First-principles data

Within r2SCAN meta-GGA, Au2LaK2Se2 [#166] is found to have an electronic density of states at the Fermi level N(EF) of 0.065 per eV per atom.

BaTl2Br4 [#59] was studied in r²SCAN+rVV10, where its average electron effective mass equals 0.49 m0.

Ta2O7Te [#5] was studied in r²SCAN, of the electrons alone, at long wavelengths, where its birefringence δ equals 0.062 and its n equals 2.242.

Within HSE06 hybrid DFT, SrCaZnBiAs [Cmc21] is found to have a formation energy from the elements of -0.90 eV/atom.

zinc blende palladium hydride was studied in r2SCAN meta-GGA, where its formation energy from the elements equals -0.11 eV/atom.

Within G₀W₀@r²SCAN (with r²SCAN's spin-orbit coupling added), MgLaAsI2 [#10] is found to have a calculated direct bandgap Eg,dir (G0W0 with SOC) of 1.80 eV and a calculated difference between the direct and fundamental band gaps (G0W0+SOC) of 0.00 eV.

Within r²SCAN+rVV10, YLiSb2 [#129] is found to have a formation energy from the elements of -0.94 eV/atom.

RhScSb [#216] was studied in DFT (PBEsol), where its magnetic moment per atom equals 0.00 μB/atom.

Be2NaKF6 [#15] was studied in r²SCAN+rVV10, where its formation energy from the elements equals -3.39 eV/atom.

Within r2SCAN meta-GGA, Tc2ThGe2 [#139] is found to have a formation energy from the elements of -0.48 eV/atom.

NbRbB2O6 [#9] was studied in r2SCAN meta-GGA, where its formation energy from the elements equals -2.71 eV/atom.

Within r²SCAN+D3, CdOsCaH6 [#216] is found to have a formation energy from the elements of -0.39 eV/atom.

HfNF [Pbcm] was studied in HSE06 hybrid DFT, where its formation energy from the elements equals -2.70 eV/atom.

Within HSE06 hybrid DFT, Ti2Lu3Na7O12 [#12] is found to have a magnetic moment per atom of 0.00 μB/atom.

NdLi3Sb2 [#164] was studied in r2SCAN meta-GGA, where its volumetric mass density equals 5.05 g/cm3, its ΔE vs. competing phases equals -21 meV atom⁻¹ and its electronic density of states at the Fermi level N(EF) equals 0.01 per eV per atom.

Rb2K5BH4 [I-4m2] was studied in r2SCAN meta-GGA, where its bulk resistivity at room temperature equals 12.8 μΩ cm.